Calculated properties

At the r²SCAN+rVV10 level, the LiNbSeS (100) surface [No. 62] shows an ionisation energy of 2.27 eV.
At the r²SCAN+U level, the Ni8Al2O11 (0001) surface [No. 164] shows an ionisation energy of 4.13 eV.
At the r2SCAN level, the Ca2ZrO4 (111) surface [No. 55] shows an ionisation energy of 5.04 eV.
At the r²SCAN+rVV10 level, the SnF4 (001) surface [No. 139] shows an ionisation energy of 11.32 eV.
According to r2SCAN, the NaY2Al7C7 (11-20) surface [No. 160] has an ionisation energy of 3.79 eV.
At the r2SCAN level, the Be2GeSiN4 (010) surface [No. 31] shows an ionisation energy of 6.55 eV.
At the r²SCAN+U+rVV10 level, the BiCu2O4 (211) surface [No. 88] shows an ionisation energy of 5.68 eV.
At the r2SCAN level, the K6O(SO4)2 (111) surface [No. 225] shows an ionisation energy of 3.57 eV.